Computed values

RPBE//rev-vdW-DF2 run on the reaction CH2CO* → CH2C* + O* on Rh(100) finished: E_TS − E_IS, with the adsorbed reactant as initial state = 1.20 eV, transition-state level on the energy profile, with the gas-phase reactant as zero = -0.03 eV
r2SCAN+rVV10//rev-vdW-DF2 run on decomposition of surface-bound CH₃CH(CH₃)OH to surface-bound CH₃C(CH₃)OH and H on Mo(110) with 2.9 coadsorbed (CH₃)₃CN per nm², lateral cell area: 1.75 nm² (remark: the same calculation in rev-vdW-DF2 missed its lab check on clean surfaces' barriers) finished: E_TS − E_IS, with the adsorbed reactant as initial state = 1.31 eV, transition-state level on the energy profile, with the gas-phase reactant as zero = 0.72 eV
rev-vdW-DF2 run on reaction Ru(CH2CHCHCH2)(PhEt)* → Ru(PhEt)* + CH2CHCHCH2* on Ru(0001) precovered with 7.5 H per nm², 1.59 nm² cell, PhEt: ethylbenzene (remark: this method missed its lab check on clean surfaces' barriers; a bond is so stretched that an adsorbate may be little more than its pieces; the barrier may be far too high, as the path may not begin at the reactant's lowest pose; DFT didn't follow the whole path) finished: E_TS − E_IS, with the adsorbed reactant as initial state = 1.11 eV
RPBE//rev-vdW-DF2 run on the reaction Ir(Cp)* → Ir* + (Cp)* on Ir(111) precovered with 3.9 N per nm², 1.03 nm² cell (remark: DFT didn't follow the whole path) finished: E_TS − E_IS, with the adsorbed reactant as initial state = 2.38 eV, E_TS − E(separately adsorbed products) = 0.57 eV, change in transition-state energy from the clean surface, with both energies relative to the gas = 0.71 eV